1. ordered Sn0.5Ge0.5 (R-3m, #166), external pressure of 2 GPa: GGA-PBEsol density of states within about 0.2 eV of the Fermi level 0.176 states/eV per atom, mean Fermi velocity 5.152 10⁵ m/s
2. AlGa2PSb2 (P3m1, #156): GGA-PBEsol density of states within about 0.2 eV of the Fermi level 0.047 states/eV per atom
3. Mg2SbN (R-3m, #166): HSE density of states within about 0.2 eV of the Fermi level 0.091 states/eV per atom
4. Pd2TaP2 (P-3m1, #164): GGA-PBEsol density of states within about 0.2 eV of the Fermi level 0.469 states/eV per atom, shear modulus (Hill average) 51.75 GPa, Young's modulus (Hill average) 142.1 GPa, elastic constant C11 257.1 GPa, elastic constant C12 142.9 GPa, elastic constant C13 161.3 GPa
5. Hf2C (P-31m, #162), at the lattice parameters of Ta2C: r²SCAN density of states within about 0.2 eV of the Fermi level 0.813 states/eV per atom
6. Ta2CB (P-6m2, #187): r²SCAN+D3(BJ) density of states within about 0.2 eV of the Fermi level 0.253 states/eV per atom, mean Fermi velocity 6.148 10⁵ m/s, Drude plasma energy (mean over directions) 4.501 eV, Drude plasma energy (in the basal plane) 3.182 eV, Drude plasma energy (along c) 6.366 eV, resistivity times mean free path, ρλ (mean over directions) 17.88 10⁻¹⁶ Ω m²
7. Pt5GaP (P4/mmm): rMS-RPBEl density of states within about 0.2 eV of the Fermi level 0.164 states/eV per atom
8. TiMo (Pm-3m, #221): LDA density of states within about 0.2 eV of the Fermi level 1.608 states/eV per atom, mean Fermi velocity 4.380 10⁵ m/s
9. β-Cu3Ti, -0.5% uniaxial strain parallel to [100]: SG4 density of states within about 0.2 eV of the Fermi level 0.656 states/eV per atom, energy relative to the unstrained cell 0.275 meV/atom, uniaxial stress, positive in tension -1.242 GPa
10. Mg2Sc6BO (Fm-3m): HSE (remark: doubtful: the average over energy may be far from the value at the Fermi level itself, and can even change the other way) density of states within about 0.2 eV of the Fermi level 0.753 states/eV per atom
11. Al2In2N3As (Pmm2, #25): LAK density of states within about 0.2 eV of the Fermi level 0.094 states/eV per atom
12. L10 MnNi (P4/mmm): MS2 density of states within about 0.2 eV of the Fermi level 0.455 states/eV per atom, mean Fermi velocity 4.765 10⁵ m/s, spin polarisation near the Fermi level -25.65 %, largest spin moment on one atom 3.761 μB
13. GaCu7 (Fm-3m, #225), at the lattice parameters of Cu7Si: WC (remark: doubtful: the k-mesh, or the interpolation on it, may be too coarse) density of states within about 0.2 eV of the Fermi level 0.249 states/eV per atom
14. ordered TiGe0.5Si1.5 (Pmm2, #25): LDA (VWN) density of states within about 0.2 eV of the Fermi level 0.498 states/eV per atom
15. Hf4CoAg (P4/mmm): rMS-RPBEl density of states within about 0.2 eV of the Fermi level 0.593 states/eV per atom, spin polarisation near the Fermi level 0.23 %, largest spin moment on one atom 1.249 μB
16. MgGa (Pm-3m): HISS density of states within about 0.2 eV of the Fermi level 0.310 states/eV per atom, mean Fermi velocity 16.15 10⁵ m/s